HSE06 hybrid DFT run on Fe2Pt3 (space group Fdd2), (100) surface, 6.9 Å film finished: calculated band-gap energy = 0.00 eV
DD-r2SCANH run on Ac2La4O8IBr (space group I4/mmm) finished: calculated band-gap energy = 4.92 eV
rVV10 run on Hf4ZrSe10 (space group C2/m), sheet, 2 layers finished: calculated band-gap energy = 0.53 eV
BEEF-vdW run on orthorhombic CoCa2O3 (space group Immm, orthorhombic) finished: calculated band-gap energy = 0.00 eV
HSE06 hybrid DFT run on LaAu2Ag2 (space group I4/mmm) finished: calculated band-gap energy = 0.00 eV
HSE06 hybrid DFT run on monoclinic Cu2MgSiSe3Te (space group Cm, monoclinic) finished: calculated band-gap energy = 1.80 eV
GW (G₀W₀@PBE) run on monoclinic Zn4SSe3 (space group Cm, monoclinic) finished: calculated band-gap energy = 2.45 eV
HSE06 hybrid DFT run on Ag2Cu3Al (space group P2/m) finished: calculated band-gap energy = 0.00 eV
HSE06 hybrid DFT run on TiMo2Al2 (space group P4/mbm), (100) surface, 10.1 Å film finished: calculated band-gap energy = 0.00 eV
HISS run on tetragonal Zn4Rh5Si(101) surface (space group P4/mmm, tetragonal), 11.6 Å thick film finished: calculated band-gap energy = 0.00 eV
HSEsol run on monoclinic Sc2Te3 (scandium sesquitelluride) (space group C2/m, monoclinic), (010) facet, 18.2 Å thick film finished: calculated band-gap energy = 0.89 eV
HSE06+D3(BJ) run on Mo3ZrS6Te2 (space group Imm2) finished: calculated band-gap energy = 0.00 eV